| Formula | Symmetry | System | Method | Remark | Result |
|---|---|---|---|---|---|
| 4H-silicon carbide | - | substitutional Be impurity at the Si site next to a substitutional Be impurity at the Si site (Be_{Si}–Be_{Si}), in its lowest form at each charge | HSEsol | the pair may not be bound; not checked against measurements | min eig(P_ij), elastic dipole tensor, q = -2, E_F − E_VBM = 0 (positive for expansion) -11.1 eV; intermediate principal double-force moment of the defect (elastic dipole, positive = expansive), charge -2, Fermi level at the top of the valence band -0.2 eV; highest elastic dipole principal value for the defect with charge -2, Fermi level at the top of the valence band (expansion positive) 7.8 eV |
| wurtzite gallium nitride | P6₃mc | substitutional Li impurity at the Ga site next to a substitutional Mg impurity at the Ga site (Li_{Ga}–Mg_{Ga}), in its lowest form at each charge | DD-r²SCAN | the pair may not be bound; not checked against measurements | min eig(P_ij), elastic dipole tensor, q = -3, E_F − E_VBM = 0 (positive for expansion) 6.0 eV; intermediate principal double-force moment of the defect (elastic dipole, positive = expansive), charge -3, Fermi level at the top of the valence band 6.4 eV; highest elastic dipole principal value for the defect with charge -3, Fermi level at the top of the valence band (expansion positive) 10.9 eV |
| hcp Co | P63/mmc | vanadium (V, which isn't a vacancy) on Co's site next to a vacancy of Co, in the lowest form on its migration path | RPBE | a rival form or path lies close; this method missed its lab check | lowest principal elastic dipole moment (positive sign: defect expands the lattice) -3.4 eV; intermediate principal elastic dipole component (sign convention: positive = expansive) -2.7 eV; elastic dipole tensor, max. principal value (> 0 for expansion) -0.9 eV |
| diamond cubic silicon | Fd3̄m | Au at a substitutional site next to Mn in an interstitial position (Au_{Si}–Mnᵢ), in its lowest form at each charge | HSE06 | - | P_min (q = 0), lowest principal value of the elastic dipole tensor P_ij (P > 0 for expansion) 2.1 eV; P_2 (q = 0), elastic dipole tensor eigenvalue with P_1 ≤ P_2 ≤ P_3 (positive for expansion) 9.3 eV; maximum eigenvalue of the elastic dipole tensor P_ij for q = 0 (positive = expansive) 11.3 eV |
| HfO2 | Pca21 | F on O's site next to Sr on Hf's site, in its lowest form at each charge | DD-r²SCAN | not checked against measurements | min eig(P_ij), elastic dipole tensor, q = -3, E_F − E_VBM = 0 (positive for expansion) 15.6 eV; intermediate principal double-force moment of the defect (elastic dipole, positive = expansive), charge -3, Fermi level at the top of the valence band 22.2 eV; highest elastic dipole principal value for the defect with charge -3, Fermi level at the top of the valence band (expansion positive) 34.1 eV |
| theta-aluminum oxide | - | substitutional Ga impurity at the Al site next to a substitutional N impurity at the O site (Ga_{Al}–N_{O}), in its lowest form at each charge | DD-r²SCAN | not checked against measurements | min eig(P_ij), elastic dipole tensor, q = -1, E_F − E_VBM = 0 (positive for expansion) 6.7 eV; intermediate principal double-force moment of the defect (elastic dipole, positive = expansive), charge -1, Fermi level at the top of the valence band 7.9 eV; highest elastic dipole principal value for the defect with charge -1, Fermi level at the top of the valence band (expansion positive) 9.0 eV |
| wurtzite BeO | P63mc | F on O's site next to a vacancy of O, in its lowest form at each charge | HSE06 | not checked against measurements | P_min (q = 0), lowest principal value of the elastic dipole tensor P_ij (P > 0 for expansion) -2.9 eV; P_2 (q = 0), elastic dipole tensor eigenvalue with P_1 ≤ P_2 ≤ P_3 (positive for expansion) 0.0 eV; maximum eigenvalue of the elastic dipole tensor P_ij for q = 0 (positive = expansive) 10.3 eV |
| zirconium silicate | I4₁/amd | Au in an interstitial position (Auᵢ), in the lowest form on its migration path | HSE06 | not checked against measurements | min eig(P_ij), elastic dipole tensor, q = +1, E_F − E_VBM = 0 (positive for expansion) 12.6 eV; intermediate principal double-force moment of the defect (elastic dipole, positive = expansive), charge +1, Fermi level at the top of the valence band 20.5 eV; highest elastic dipole principal value for the defect with charge +1, Fermi level at the top of the valence band (expansion positive) 24.6 eV |
| cubic yttria | - | substitutional Ca impurity at the Y site next to a substitutional Ge impurity at the Y site (Ca_{Y}–Ge_{Y}), in its lowest form at each charge | r2SCAN | the supercell may bias an open shell's anisotropy; not checked against measurements | min eig(P_ij), elastic dipole tensor, q = +2, E_F − E_VBM = 0 (positive for expansion) -5.9 eV; intermediate principal double-force moment of the defect (elastic dipole, positive = expansive), charge +2, Fermi level at the top of the valence band -4.2 eV; highest elastic dipole principal value for the defect with charge +2, Fermi level at the top of the valence band (expansion positive) -0.3 eV |
| β-Ga2O3 | C2/m | C on O's site next to Hf on Ga's site, in its lowest form at each charge | r2SCAN | not checked against measurements | min eig(P_ij), elastic dipole tensor, q = -1, E_F − E_VBM = 0 (positive for expansion) 17.0 eV; intermediate principal double-force moment of the defect (elastic dipole, positive = expansive), charge -1, Fermi level at the top of the valence band 19.6 eV; highest elastic dipole principal value for the defect with charge -1, Fermi level at the top of the valence band (expansion positive) 22.0 eV |
| CuAu-I ordered In₀.₅Ga₀.₅As | P4̄m2 | substitutional Si impurity at the In site next to an In vacancy (Si_{In}–V_{In}), an ordered alloy, in its lowest form at each charge | HSE06 | not checked against measurements | min eig(P_ij), elastic dipole tensor, q = -1, E_F − E_VBM = 0 (positive for expansion) -23.3 eV; intermediate principal double-force moment of the defect (elastic dipole, positive = expansive), charge -1, Fermi level at the top of the valence band -13.6 eV; highest elastic dipole principal value for the defect with charge -1, Fermi level at the top of the valence band (expansion positive) -13.3 eV |
| zinc-blende indium phosphide | F4̄3m | substitutional Cd impurity at the In site next to a P-on-In antisite defect (Cd_{In}–P_{In}), in its lowest form at each charge | r2SCAN | - | P_min (q = 0), lowest principal value of the elastic dipole tensor P_ij (P > 0 for expansion) -8.0 eV; P_2 (q = 0), elastic dipole tensor eigenvalue with P_1 ≤ P_2 ≤ P_3 (positive for expansion) -7.2 eV; maximum eigenvalue of the elastic dipole tensor P_ij for q = 0 (positive = expansive) 0.1 eV |
| zinc-blende boron arsenide | - | substitutional C impurity at the As site next to a B vacancy (C_{As}–V_{B}), in its lowest form at each charge | r2SCAN | not checked against measurements | P_min (q = 0), lowest principal value of the elastic dipole tensor P_ij (P > 0 for expansion) -14.7 eV; P_2 (q = 0), elastic dipole tensor eigenvalue with P_1 ≤ P_2 ≤ P_3 (positive for expansion) -14.7 eV; maximum eigenvalue of the elastic dipole tensor P_ij for q = 0 (positive = expansive) -3.3 eV |
| rutile tin dioxide | P4₂/mnm | substitutional Hg impurity at the Sn site (Hg_{Sn}), in its lowest form at each charge | HSE06 | the supercell may bias an open shell's anisotropy; not checked against measurements | min eig(P_ij), elastic dipole tensor, q = -1, E_F − E_VBM = 0 (positive for expansion) 7.3 eV; intermediate principal double-force moment of the defect (elastic dipole, positive = expansive), charge -1, Fermi level at the top of the valence band 8.6 eV; highest elastic dipole principal value for the defect with charge -1, Fermi level at the top of the valence band (expansion positive) 16.6 eV |
| cubic indium(III) oxide | - | substitutional Sn impurity at the In site next to an In vacancy (Sn_{In}–V_{In}), in its lowest form at each charge | r2SCAN | not checked against measurements | min eig(P_ij), elastic dipole tensor, q = -2, E_F − E_VBM = 0 (positive for expansion) 0.0 eV; intermediate principal double-force moment of the defect (elastic dipole, positive = expansive), charge -2, Fermi level at the top of the valence band 1.9 eV; highest elastic dipole principal value for the defect with charge -2, Fermi level at the top of the valence band (expansion positive) 7.5 eV |
| ordered Hf₀.₅Zr₀.₅O₂ | Pc | substitutional Mg impurity at the Hf site next to a substitutional W impurity at the Hf site (Mg_{Hf}–W_{Hf}), an ordered alloy, in its lowest form at each charge | HSE06 | the supercell may bias an open shell's anisotropy; not checked against measurements | min eig(P_ij), elastic dipole tensor, q = -1, E_F − E_VBM = 0 (positive for expansion) -6.6 eV; intermediate principal double-force moment of the defect (elastic dipole, positive = expansive), charge -1, Fermi level at the top of the valence band -4.0 eV; highest elastic dipole principal value for the defect with charge -1, Fermi level at the top of the valence band (expansion positive) -1.0 eV |
| C-type scandia | - | substitutional Mg impurity at the Sc site next to a substitutional Zr impurity at the Sc site (Mg_{Sc}–Zr_{Sc}), in its lowest form at each charge | HSE06 | not checked against measurements | P_min (q = 0), lowest principal value of the elastic dipole tensor P_ij (P > 0 for expansion) -0.5 eV; P_2 (q = 0), elastic dipole tensor eigenvalue with P_1 ≤ P_2 ≤ P_3 (positive for expansion) -0.2 eV; maximum eigenvalue of the elastic dipole tensor P_ij for q = 0 (positive = expansive) 0.8 eV |
| hexagonal germania | - | Br in an interstitial position (Brᵢ), in the lowest form on its migration path | r2SCAN | a rival form or path lies close; not checked against measurements | min eig(P_ij), elastic dipole tensor, q = -1, E_F − E_VBM = 0 (positive for expansion) 8.0 eV; intermediate principal double-force moment of the defect (elastic dipole, positive = expansive), charge -1, Fermi level at the top of the valence band 10.1 eV; highest elastic dipole principal value for the defect with charge -1, Fermi level at the top of the valence band (expansion positive) 13.4 eV |
| carbon | Fd3̄m | S at a substitutional site next to the C self-interstitial (S_{C}–Cᵢ), in its lowest form at each charge | DD-r²SCAN | - | min eig(P_ij), elastic dipole tensor, q = +2, E_F − E_VBM = 0 (positive for expansion) 27.8 eV; intermediate principal double-force moment of the defect (elastic dipole, positive = expansive), charge +2, Fermi level at the top of the valence band 47.1 eV; highest elastic dipole principal value for the defect with charge +2, Fermi level at the top of the valence band (expansion positive) 71.4 eV |
| zinc-blende GaP | F-43m | Au on Ga's site, in its lowest form at each charge | HSE06 | not checked against measurements | min eig(P_ij), elastic dipole tensor, q = -1, E_F − E_VBM = 0 (positive for expansion) -2.7 eV; intermediate principal double-force moment of the defect (elastic dipole, positive = expansive), charge -1, Fermi level at the top of the valence band 3.3 eV; highest elastic dipole principal value for the defect with charge -1, Fermi level at the top of the valence band (expansion positive) 3.3 eV |
| quartz (silica) | P3₂21 | substitutional Al impurity at the Si site next to H in an interstitial position (Al_{Si}–Hᵢ), in its lowest form at each charge | DD-r²SCAN | the supercell may bias an open shell's anisotropy; not checked against measurements | min eig(P_ij), elastic dipole tensor, q = +1, E_F − E_VBM = 0 (positive for expansion) -1.9 eV; intermediate principal double-force moment of the defect (elastic dipole, positive = expansive), charge +1, Fermi level at the top of the valence band 3.2 eV; highest elastic dipole principal value for the defect with charge +1, Fermi level at the top of the valence band (expansion positive) 4.6 eV |
| β-silicon nitride | - | substitutional Ti impurity at the Si site next to a N vacancy (Ti_{Si}–V_{N}), in its lowest form at each charge | DD-r²SCAN | not checked against measurements | min eig(P_ij), elastic dipole tensor, q = -1, E_F − E_VBM = 0 (positive for expansion) 0.0 eV; intermediate principal double-force moment of the defect (elastic dipole, positive = expansive), charge -1, Fermi level at the top of the valence band 7.0 eV; highest elastic dipole principal value for the defect with charge -1, Fermi level at the top of the valence band (expansion positive) 9.7 eV |
| wurtzite AlN | P63mc | O on N's site next to Ti on Al's site, in its lowest form at each charge | HSE06 | not checked against measurements | min eig(P_ij), elastic dipole tensor, q = -1, E_F − E_VBM = 0 (positive for expansion) 0.2 eV; intermediate principal double-force moment of the defect (elastic dipole, positive = expansive), charge -1, Fermi level at the top of the valence band 15.1 eV; highest elastic dipole principal value for the defect with charge -1, Fermi level at the top of the valence band (expansion positive) 15.8 eV |
| zinc-blende GaAs | F-43m | As on Ga's site next to B on Ga's site, in its lowest form at each charge | DD-r²SCAN | - | min eig(P_ij), elastic dipole tensor, q = +1, E_F − E_VBM = 0 (positive for expansion) -8.9 eV; intermediate principal double-force moment of the defect (elastic dipole, positive = expansive), charge +1, Fermi level at the top of the valence band -7.5 eV; highest elastic dipole principal value for the defect with charge +1, Fermi level at the top of the valence band (expansion positive) -2.2 eV |
| hexagonal La2O3 | P-3m1 | Hf on La's site next to Si on La's site, in its lowest form at each charge | r2SCAN | not checked against measurements | min eig(P_ij), elastic dipole tensor, q = +2, E_F − E_VBM = 0 (positive for expansion) -23.3 eV; intermediate principal double-force moment of the defect (elastic dipole, positive = expansive), charge +2, Fermi level at the top of the valence band -18.8 eV; highest elastic dipole principal value for the defect with charge +2, Fermi level at the top of the valence band (expansion positive) 3.5 eV |
| zinc-blende Si₀.₅Ge₀.₅ | - | substitutional Nb impurity at the Si site (Nb_{Si}), an ordered alloy, in its lowest form at each charge | HSE06 | not checked against measurements | min eig(P_ij), elastic dipole tensor, q = +1, E_F − E_VBM = 0 (positive for expansion) -9.4 eV; intermediate principal double-force moment of the defect (elastic dipole, positive = expansive), charge +1, Fermi level at the top of the valence band 5.9 eV; highest elastic dipole principal value for the defect with charge +1, Fermi level at the top of the valence band (expansion positive) 5.9 eV |
| zinc-blende gallium antimonide | - | substitutional Be impurity at the Ga site next to a Sb vacancy (Be_{Ga}–V_{Sb}), in its lowest form at each charge | HSE06 | not checked against measurements | P_min (q = 0), lowest principal value of the elastic dipole tensor P_ij (P > 0 for expansion) -16.9 eV; P_2 (q = 0), elastic dipole tensor eigenvalue with P_1 ≤ P_2 ≤ P_3 (positive for expansion) -5.3 eV; maximum eigenvalue of the elastic dipole tensor P_ij for q = 0 (positive = expansive) -3.0 eV |
| rhombohedral perovskite LAO | - | substitutional N impurity at the O site next to a substitutional Si impurity at the Al site (N_{O}–Si_{Al}), in its lowest form at each charge | DD-r²SCAN | rough, as the host's stress is far from linear; not checked against measurements | min eig(P_ij), elastic dipole tensor, q = +4, E_F − E_VBM = 0 (positive for expansion) 8.0 eV; intermediate principal double-force moment of the defect (elastic dipole, positive = expansive), charge +4, Fermi level at the top of the valence band 16.3 eV; highest elastic dipole principal value for the defect with charge +4, Fermi level at the top of the valence band (expansion positive) 34.4 eV |
| hafnon (hafnium silicate) | - | Si-on-Hf antisite defect next to a Si-on-Hf antisite defect (Si_{Hf}–Si_{Hf}), in its lowest form at each charge | HSEsol | not checked against measurements | P_min (q = 0), lowest principal value of the elastic dipole tensor P_ij (P > 0 for expansion) -46.4 eV; P_2 (q = 0), elastic dipole tensor eigenvalue with P_1 ≤ P_2 ≤ P_3 (positive for expansion) -11.9 eV; maximum eigenvalue of the elastic dipole tensor P_ij for q = 0 (positive = expansive) 2.2 eV |
| cubic calcium fluoride | - | substitutional La impurity at the Ca site next to a F vacancy (La_{Ca}–V_{F}), in its lowest form at each charge | HSE06 | not checked against measurements | P_min (q = 0), lowest principal value of the elastic dipole tensor P_ij (P > 0 for expansion) 6.7 eV; P_2 (q = 0), elastic dipole tensor eigenvalue with P_1 ≤ P_2 ≤ P_3 (positive for expansion) 6.7 eV; maximum eigenvalue of the elastic dipole tensor P_ij for q = 0 (positive = expansive) 7.6 eV |
| zinc-blende ZnS | F-43m | interstitial Au, in the lowest form on its migration path | PBEsol | not checked against measurements | min eig(P_ij), elastic dipole tensor, q = +1, E_F − E_VBM = 0 (positive for expansion) 11.9 eV; intermediate principal double-force moment of the defect (elastic dipole, positive = expansive), charge +1, Fermi level at the top of the valence band 13.7 eV; highest elastic dipole principal value for the defect with charge +1, Fermi level at the top of the valence band (expansion positive) 16.4 eV |
| m-zirconium dioxide | - | substitutional Ti impurity at the Zr site next to a substitutional Y impurity at the Zr site (Ti_{Zr}–Y_{Zr}), in its lowest form at each charge | r2SCAN | the pair may not be bound; the supercell may bias an open shell's anisotropy; not checked against measurements | min eig(P_ij), elastic dipole tensor, q = -2, E_F − E_VBM = 0 (positive for expansion) 2.3 eV; intermediate principal double-force moment of the defect (elastic dipole, positive = expansive), charge -2, Fermi level at the top of the valence band 3.5 eV; highest elastic dipole principal value for the defect with charge -2, Fermi level at the top of the valence band (expansion positive) 12.3 eV |